At the DFT-r2SCAN level, Zr3Ir2CuZn2Al (space group Amm2) shows an imaginary part of the interband dielectric function at 0.5 eV of 94, an imaginary part of the interband dielectric function at 0.75 eV of 42, an imaginary part of the interband dielectric function at 1 eV of 29, an imaginary part of the interband dielectric function at 1.25 eV of 35, an imaginary part of the interband dielectric function at 1.5 eV of 32 and an imaginary part of the interband dielectric function at 2 eV of 23.

According to DFT-r2SCAN, Ta5Ru6Ge (space group Immm) has an imaginary part of the interband dielectric function at 3 eV of 27 and an imaginary part of the interband dielectric function at 5 eV of 17.